Calculated properties

1. rhombohedral NaBiS2 (sodium bismuth sulfide) (space group R-3m, #166): G0W0 from r2SCAN (with r2SCAN's spin-orbit coupling added) calculated minimum direct band gap (G0W0+SOC) 1.85 eV, calculated Eg,dir − Eg (G0W0+SOC) 0.14 eV